Computed values

Formula & System & Theory & Remark & Intrinsic-atomic-orbital (IAO) charge of C (ground state) [e] \\
\hline
SiO2 on the polar faces of 4H-SiC & added C atom (bonded to 1 C at 1.47 Å and 3 Si at 1.78 to 1.84 Å; 6.6 Å into the 4H-SiC from the interface at the Si face (0001) of 4H-SiC) at interstitial C (charge -2; 6.6 Å into the 4H-SiC from the interface at the Si face (0001) of 4H-SiC) in a stack & HSE06 & one small model of the interface & -0.90 \\